According to HISS, a Ga DB (As_2O back-bonded) near Al2O3/In0.5Ga0.5As(001) with cation termination (0.5 Å into the In0.5Ga0.5As from interface 1, the upper cation-terminated (001) face of In0.5Ga0.5As against Al2O3, total charge 0, reaction: Ga-H + H2O → Ga-OH + H2) (remark: one path at one site in one model; the products have a lower arrangement; not checked against measurements) has a final-state energy relative to the isolated neutral passivated site and gas-phase H2O of -0.10 eV. According to r2SCAN, a near-interface Si dangling bond with three Si back-bonds at Al2O3/Si(001) (0.5 Å into the Si from interface 2, the lower (001) face of Si against Al2O3, total charge 0, reaction: among the atoms of Si-Cl + H2O, a step that breaks Si-Cl, Al-O and O-H and forms Si-O, Al-Cl and O-H) (remark: one path at one site in one model; the products have a lower arrangement; not checked against measurements) has a final-state energy relative to the isolated neutral passivated site and gas-phase H2O of -0.40 eV. At the HISS level, a Si dangling bond (backed by three Si, a centre of the Pb family) near the interface of SiO2 on Si(001) (0.9 Å into the Si from interface 1, total charge 0, reaction: Si-Cl + H2O → Si-OH + HCl) (remark: one path at one site in one model; the products have a lower arrangement; not checked against measurements) shows a final-state energy relative to the isolated neutral passivated site and gas-phase H2O of 1.58 eV.